Ta4MoWFe2 [P4/mmm] ((2,2) superlattice) was studied in EAM (force field), where its mean atomic volume equals 15.4 Å3/atom.
BaSrNi2Zn2Ge4 [C222] was studied in r2SCAN meta-GGA, where its lattice constant a equals 6.016 angstrom, its unit-cell edge length b equals 10.65 angstrom, its unit-cell edge length c equals 6.068 angstrom, its density equals 6.521 g/cm³, its average nearest-neighbour interatomic distance equals 2.646 angstrom and its average distance from Ge to its 5 nearest neighbors equals 2.546 angstrom.
BaMgO4 [C2] was studied in MACE-MPA-0 (machine-learned potential), where its incompressibility equals 82 GPa.
MnRhCoAl [F-43m] was studied in r2SCAN meta-GGA, where its C44 equals 133.1 GPa, its highest Γ-point phonon frequency of the simulation cell equals 321.3 cm⁻¹, its largest local spin magnetic moment μ_spin equals 3.397 Bohr magnetons, its atomic orbital magnetic moment (most magnetic element) equals 0.023 Bohr magnetons, its Poisson's ratio (Hill) equals 0.250 and its polycrystalline longitudinal elastic wave velocity vl equals 6.208 km s⁻¹.